Calculated properties

## dissociation of adsorbed CH2C(CH2)N into adsorbed CH2CN and CH2 on mixed Ni/Si-terminated NiSi(111) precovered with 2.6 nickel atoms per nm², 1.16 nm² cell
harmonic transition-state theory on rev-vdW-DF2 results
remark: this method missed its lab check on clean surfaces' barriers; the barrier may be too low, as DFT didn't follow the whole path
log10 of the forward rate constant in s⁻¹ (200 °C): -2.1
log10 of the forward rate constant in s⁻¹ (300 °C): 0.7
log10 of the forward rate constant in s⁻¹ (400 °C): 2.6
log10 of the backward rate constant in s⁻¹ (300 °C, per site at unit coverages): 2.3

## freestanding (101)-oriented Hf0.5Zr0.5O2 thin film 7 cation layers thick, cut from the ferroelectric orthorhombic Pca2_1 phase, polar axis c, Hf and Zr in alternate planes, bare
r2SCAN on r2SCAN+rVV10 geometries results
remark: not checked against measurements; it may have no barrier to the lower form; only metastable
vacuum level at the polarization's positive face minus that at its negative face: -1.92 eV

## beta-silicon nitride, Ti(Si)-B(Si), charge 0, spin 1/2, about Cs symmetry, nucleus: N with 1 B at 1.57 Å and 2 Si at 1.73 Å, 2.55 Å from the atom with the most spin, mean of 2 alike
r2SCAN on HSE06 geometries results
remark: in a test radical the isotropic part was over 25% off the all-electron value
isotropic ¹⁴N hyperfine coupling a: 4.72 MHz
axial ¹⁴N hyperfine coupling b (A∥ = a + 2b): 2.46 MHz

## hexagonal zirconium diboride in P6/mmm, AlB2-type structure, in tension along [2-1-10], other stresses relaxed
r²SCAN results
lowest phonon frequency (over a small supercell's wavevectors without the translations, negative if imaginary, at 7.5% tensile strain): 5.49 THz
lowest phonon frequency (over a small supercell's wavevectors without the translations, negative if imaginary, at 10% tensile strain): 5.10 THz

## tetragonal SrTiO3 in I4/mcm, Mg on Ti's site next to Nb on Ti's site, charge -1, atom: Mg with 6 O at 2.01 to 2.03 Å, part of the defect
HSE06 ΔSCF on r2SCAN geometries results
remark: such values missed their lab check, which had only other elements; the frozen core may make Mg's shifts 10 to 20% too large
core-level Mg 2p binding-energy shift (relative to Mg on Ti's site at charge -2): 0.00 eV

## wurtzite gallium nitride, K(Ga), charge +1, spin 3/2, about Cs symmetry, nucleus: Ga with 4 N at 1.92 to 1.94 Å, 1.94 Å from the atom with the most spin, mean of 4 alike
DD-PBE0 on HSE06 geometries results
remark: a state with opposed spins is lower; the ground state is unsure; the isotropic part lacks core polarization
isotropic ⁶⁹Ga hyperfine coupling a: -30.4 MHz
axial ⁶⁹Ga hyperfine coupling b (A∥ = a + 2b): 0.43 MHz

## reaction TiCpCl3* + H* → TiCl3* + CpH* on Si-terminated C54-TiSi2(111) precovered with 13.9 H per nm², 1.36 nm² cell
r2SCAN+rVV10//rev-vdW-DF2 results
remark: the same calculation in rev-vdW-DF2 missed its lab check on clean surfaces' barriers; the surface itself rearranges; the barrier may be too high, as the path starts above the reactants' lowest state; the layer rearranges into a higher form than its reference, and a lower one may exist; may include a further rebuilding of the surface; only an estimate, as no saddle converged; further bonds break past the saddle
activation barrier from the separately adsorbed reactants: 4.15 eV

## N-decorated V_O near the interface between Al2O3 and Al0.25Ga0.75N(0001), 0.8 Å into the amorphous Al2O3 from interface 1, the Ga face, (0001), of Al0.25Ga0.75N against Al2O3
r²SCAN results
remark: one site in one model; shallow levels aren't counted
stable charge with the Fermi level at the VBM of Al0.25Ga0.75N: 2 e
stable charge with the Fermi level at the CBM of Al0.25Ga0.75N: -1 e

## bond-breaking step that turns adsorbed CH3C(CH3)C(CH3)CH3 into adsorbed CH3C(CH2)C(CH3)CH3 plus hydrogen adatom on Al/Ru-terminated RuAl(110)
rev-vdW-DF2 results
remark: this method missed its lab check
activation barrier from the adsorbed reactant: 0.38 eV
energy of the transition state relative to the gas-phase reactant: -0.80 eV

## pristine monoclinic HfO2(001), N atom (bonded to N and O) of intact adsorbed N2O, coverage 0.95 per nm²
PBEsol ΔSCF on r2SCAN+rVV10 geometries results
remark: not checked against measurements; the surface is metastable, as it has a lower form; less sure, as electrons probably drifted into a level that the hole pulls down
core-level N 1s binding-energy shift (relative to N bonded to N and O in gaseous N2O): -5.39 eV

## wurtzite aluminum nitride, S(N)-Be(Al), in its lowest form at each charge
r²SCAN results
remark: one charge would lose its carrier to a band; not checked against measurements
transition level above valence band (+1/0): -0.14 eV
pressure coefficient of the transition level's height above the valence band (+1/0): -16 meV/GPa
pressure coefficient of the transition level's depth below the conduction band (+1/0): 58 meV/GPa

## interstitial O in amorphous In-Zn oxide (In:Zn = 2:1), at a site where it rests at charge 0 as a peroxide ion, with O bonded to In at 2.21 Å, In at 2.37 Å, and O bonded to In at 2.18 Å, In at 2.18 Å
HISS results
remark: a learned potential made the glass; not checked against measurements, and a related check on crystals missed; a single hole may be bound too weakly; one site in one model; includes a lasting rearrangement of the glass
transition level below conduction band (0/-1): 0.09 eV
transition level below conduction band (-1/-2): 2.05 eV
transition level above valence band (0/-1): 2.74 eV
transition level above valence band (-1/-2): 0.78 eV

## monoclinic (P21/c) HfO2 with Al on 12.5% of the cation sites and W on 6.25% of the cation sites, stress-free, one quasi-random Hf26Al4W2O64 cell
LDA results
mean static permittivity (at fixed strain): 19.0
lowest principal static permittivity (at fixed strain): 14.9
middle principal static permittivity (at fixed strain): 19.1
highest principal static permittivity (at fixed strain): 22.8

## rupture of the Si–N linkage upon HF2⁻ attack on Si(OH)3–NHSiH3 (a molecular model of silicon nitride) in aqueous media, 2 further explicit waters, etchant at 1 mol/L, associative path
ωB97M-V/C-PCM//B3LYP-D4 results
remark: this method missed its lab check; ωB97M-V's Si-N barriers are far below those from measured etch rates
Gibbs energy barrier at 25 °C (largest rise from the reactants or any minimum reached first): 59.7 kJ/mol
log10 of the Eyring rate per bond in s⁻¹ (25 °C, 1 mol/L of etchant): 2.3

## HCl/m-WO3(001) at a coverage of 1.8 HCl per nm², starting from the clean surface, reaction HCl(g) → HCl(surface, split or whole), 1.08 nm² cell
r2SCAN+rVV10 results
remark: not checked against measurements
mean reaction energy (from zero up to this coverage): -0.92 eV
mean reaction energy (from 0.9 per nm² up to this coverage): -1.13 eV

## H2 on Co/Si-terminated CoSi(100) with 17.9 preadsorbed H atoms/nm², 1.17 nm² cell
rev-vdW-DF2 results
H-H bond length within the adsorbate: 0.75 Å